Compound  System  Method  Forming H–I bond length [Å]  H–I Mayer bond order (forming bond)
SiH$_{2}$I$_{2}$ + CH$_{3}$CH$_{2}$OH → SiH$_{2}$IOCH$_{2}$CH$_{3}$ + HI TS (protolysis, gas phase)  singlet pathway  ωB97X-D3(BJ)  2.18  0.30